Calculations on FrVI3 (P63/mmc) with r2SCAN+U+rVV10 yield a hole effective mass mh* in the (001) plane of 7.9 m_e and an effective mass of holes in the c direction of 2.7 m_e. Calculations on Co2RhY5 (I4/mcm, #140) with DFT-r2SCAN yield an Y 4d orbital occupancy per atom of 2.1, an Y 4d-band center vs. EF (occupied states) of -1.75 eV, a Co 3d orbital occupancy per atom of 7.9, a Co 3d-band center vs. EF (occupied states) of -1.86 eV, a Rh 4d orbital occupancy per atom of 8.5 and a Rh 4d-band center vs. EF (occupied states) of -2.39 eV. Calculations on AsCaCoFO4 (C2/c, #15) with r2SCAN+U yield a mean Bader effective charge QB of Ca of 1.67 e, a mean Bader effective charge QB of Co of 1.50 e, a mean Bader effective charge QB of As of 2.80 e, a mean Bader effective charge QB of O of -1.29 e and a mean Bader effective charge QB of F of -0.80 e. Calculations on C32H18F4 (P-1, #2) with r2SCAN+rVV10 shifted to the HSE06 gap yield a calculated E_onset − Eg of 0.16 eV, a photon energy at which the direct absorption coefficient reaches 10 μm⁻¹ of 2.82 eV, a direct absorption coefficient at 589 nm of 0.00 per μm and a theoretical maximum power conversion efficiency of a 0.5 μm thick solar cell from direct absorption of 7.5 %. Calculations on Na3Se6Sn2Ta (C2/m, #12) with r2SCAN+rVV10 yield a me* of 1.50 m_e. Calculations on CaY2Po4 (P2/m) with r2SCAN+rVV10 yield a ΔE(VB1–VB2) of 0.01 eV. With DFT-r2SCAN, we obtain for Y2NiPd (Pmc21) a cell volume per atom of 21.2 Å^3/atom. With r2SCAN+rVV10, we obtain for La5OP4 (I4, #79) (remark: metallic, and in good metals electrons carry most of the heat) a bulk modulus divided by modulus of rigidity of 1.57, a vl of 4.89 km s⁻¹, a transverse sound velocity of 2.87 km s⁻¹, a Debye sound velocity vD of 3.18 km s⁻¹, a Debye temperature of 321 K and a glass limit of κ_lat of 0.68 W m-1 K-1. With DFT-r2SCAN, we obtain for Ta2Cu (I4/mcm) a R(450 nm) of 52 %, a R(550 nm) of 58 %, a R(633 nm) of 61 % and a R(650 nm) of 60 %. With DFT-r2SCAN, we obtain for Ba5Ca5Sr2 (C2/m, #12) a density of states at the Fermi energy of 0.93 per eV per atom. Calculations on CuMnSTe (R3m, #160) with DFT-r2SCAN yield a ΔHf of -0.53 eV per atom. Calculations on Ti5Zn2 (C2/m, #12) with DFT-r2SCAN yield a saturation magnetization of 0.048 T and a spin polarization at the Fermi level of -3 %. Calculations on Al3GeSr2 (R-3m, #166) with DFT-r2SCAN yield a density of states at the Fermi energy of 0.41 per eV per atom. Calculations on NbS8Ta4 (P6_3/mmc, #194) with DFT-HSE06 yield a calculated energy band gap of 0.00 eV. With DFT-r2SCAN, we obtain for Y2CoAl4Ge2 (I4/mmm) a R(450 nm) of 44 %, a R(550 nm) of 43 %, a R(633 nm) of 47 % and a R(650 nm) of 47 %. Calculations on VW7 (R-3m, #166) with DFT-r2SCAN yield a ⟨ε2^inter⟩ (800–2500 nm) of 28. With DFT-r2SCAN, we obtain for Ag6AsF12 (R-3, #148) a cell volume per atom of 15.5 Å^3/atom. Calculations on Fe3Ga4V9 (Pm, #6) with DFT-r2SCAN yield a ⟨V_Bader⟩(V) of 11.5 Å³, a ⟨V_Bader⟩(Fe) of 13.9 Å³ and a ⟨V_Bader⟩(Ga) of 15.6 Å³. Calculations on C8H8CdN4S2 (C2/c) with r2SCAN+rVV10 yield a principal component of the electric field gradient at the cadmium site of -4.37 ×10²¹ V/m², an asymmetry parameter of the electric field gradient at Cd of 0.35, a principal component of the electric field gradient at the sulfur site of 21.1 ×10²¹ V/m², an asymmetry parameter of the electric field gradient at S of 0.26, a size of the S NMR quadrupolar coupling CQ of 35.4 MHz and a highest zero-field quadrupole resonance frequency of the S nuclei of 17.9 MHz. With r2SCAN+rVV10, we obtain for AgSn2TeS3 (R-3m) an ab-plane effective electron mass of 0.57 m_e and an electron effective mass along the c axis of 0.60 m_e. Calculations on KMgIrH6 (P312) with DFT-r2SCAN yield a bulk modulus divided by modulus of rigidity of 2.07, a vl of 3.85 km s⁻¹, a transverse sound velocity of 2.09 km s⁻¹, a Debye sound velocity vD of 2.33 km s⁻¹, a Debye temperature of 298 K and a glass limit of κ_lat of 0.82 W m-1 K-1. With r2SCAN+rVV10, we obtain for S2Ti (P6_3mc, #186) a bulk modulus divided by modulus of rigidity of 1.63, a vl of 4.83 km s⁻¹, a transverse sound velocity of 2.81 km s⁻¹, a Debye sound velocity vD of 3.12 km s⁻¹, a Debye temperature of 344 K and a glass limit of κ_lat of 0.80 W m-1 K-1. When S2Ti (P-3m1) is measured, the Debye temperature is 234 K (calorimetric, from T^3 term below 7 K, low-temperature heat capacity). Calculations on Sr3In2N4 (C2/c) with r2SCAN shifted to the HSE06 gap yield a n(589 nm) at 36° from the a axis of 2.68, a n(589 nm) at 37° from c of 2.81 and a refractive index along the b axis at 589 nm of 2.84. Calculations on SrB2S4 (P21/c) with DFT-r2SCAN yield a mean Bader effective charge QB of Sr of 1.59 e, a mean Bader effective charge QB of B of 1.65 e and a mean Bader effective charge QB of S of -1.22 e. With DFT-r2SCAN, we obtain for Al2BePo4 (I-4, #82) a band gap Eg neglecting spin-orbit coupling (r2SCAN) of 1.43 eV. Calculations on C16H17N (P21) with r2SCAN+rVV10 shifted to the HSE06 gap yield a n(589 nm) at 21° from c of 1.71, a refractive index along the b axis at 589 nm of 1.75 and a n(589 nm) at 29° from the a axis of 1.82. With r2SCAN+U+rVV10, we obtain for Br6Cl2In2Mn (C2/m, #12) a splitting between the top valence band and the next same-spin band of 0.20 eV. Calculations on Mo6Nb2TaW3 (Immm, #71) with DFT-r2SCAN yield a principal component of the electric field gradient at the niobium site of 0.17 ×10²¹ V/m², an asymmetry parameter of the electric field gradient at Nb of 0.06, a size of the Nb NMR quadrupolar coupling CQ of 1.30 MHz and a highest zero-field quadrupole resonance frequency of the Nb nuclei of 0.217 MHz. With DFT-r2SCAN, we obtain for Au2Mg2ScZn2 (R-3m, #166) a mean Bader effective charge QB of Sc of 1.56 e, a mean Bader effective charge QB of Mg of 1.51 e, a mean Bader effective charge QB of Au of -2.22 e and a mean Bader effective charge QB of Zn of -0.07 e. Calculations on ClINi (C2/m, #12) with r2SCAN+U+rVV10 yield an E_hull of 28 meV/atom, a theoretical density of 4.88 g/cm3 and a SOC-corrected formation energy of -0.625 eV per atom. Calculations on F6KNaW (P-31c, #163) with DFT-HSE06 yield a max abs(m) in W atomic spheres of 0.95 μ_B. With DFT-r2SCAN, we obtain for CuOSSb (Pbcm, #57) a mean Bader effective charge QB of Cu of 0.43 e, a mean Bader effective charge QB of Sb of 1.78 e, a mean Bader effective charge QB of O of -1.29 e and a mean Bader effective charge QB of S of -0.92 e.